[vdW-DF] NiSBr [Pmmn], lattice fixed to that of CrSBr: density of states within about 0.2 eV of the Fermi level = 0.727 states/eV per atom
[DFT-LDA] MgZn2O3 [P3m1] (remark: doubtful: it includes the strain energy of another functional's geometry): energy of formation = -2.1 eV/atom
[MACE-MPA-0 (machine-learned potential)] Ce4AuPdCu2 [Pmmm], at 1 gigapascals: volume = 21 Å³/atom
[DFT (PBE)] plumbous oxide, freestanding sheet, uniaxially strained by +2% along a shortest lattice vector, transverse dimensions unchanged: energy relative to the unstrained cell = 1.054 meV/atom, uniaxial stress, positive in tension = 0.474 N/m
[DFT (PBE)] Ni3PdGe4 [Pm] (remark: doubtful: it includes the strain energy of another functional's geometry): energy of formation = -0.3 eV/atom
[r2SCAN meta-GGA] PdNi3GeSi [Pmma]: density of states within about 0.4 eV of the Fermi level = 0.532 states/eV per atom
[PBE+D3] Li3Pb [Fm-3m]: density of states within about 0.2 eV of the Fermi level = 0.312 states/eV per atom, mean Fermi velocity = 8.527 10⁵ m/s, shear modulus (Hill average) = 18.52 GPa, Young's modulus (Hill average) = 45.57 GPa, elastic constant C11 = 37.29 GPa, elastic constant C12 = 23.61 GPa
[DFT (PBEsol)] Ti2AlC MAX phase [P63/mmc], at 3 GPa: volume = 13 Å³/atom
[DFT-LDA] WPt2Te6 [C2/m] (remark: doubtful: it includes the strain energy of another functional's geometry): energy of formation = -0.1 eV/atom
[PET-OMat-S (machine-learned potential)] Ti3NiSi4 [Pm]: volume = 14 Å³/atom
[rVV10] Ru2Cl3Br3 [Amm2]: volume = 25 Å³/atom
[PET-OMAD-S (machine-learned potential)] plumbous iodide, freestanding sheet: lowest optical phonon at the zone centre (negative if imaginary) = 58.68 cm⁻¹